Task: estimate the rev-vdW-DF2//r²SCAN+rVV10 result for the etch step *PH + HF(g) → F (on 1 Ga) + *PH-H (HF splitting its H-F bond; once the site has reacted with 1 HF) on bare GaP(110) (1.25 nm² cell) (remark: not checked against measurements; other bonds change too).
Answer: ΔE_rxn for the same dissociation from isolated reactants to the lowest-energy product located (not necessarily the bonding shown in the equation) -0.60 eV

Q: What does HSE06-D3(BJ)//r²SCAN+rVV10 give for the etch step HF(g) → F (on 1 Ti) + H (on 1 O), with the surface's Ti-F formed (HF splitting its H-F bond, starting over Ti and O) on (001) face of fluorinated anatase TiO2 with a terminal F coverage of 4.7 per nm² (1.28 nm² surface cell) (remark: not checked against measurements; other bonds change too)?
A: The ΔE_rxn for the same dissociation from isolated reactants to the lowest-energy product located (not necessarily the bonding shown in the equation) is -0.79 eV.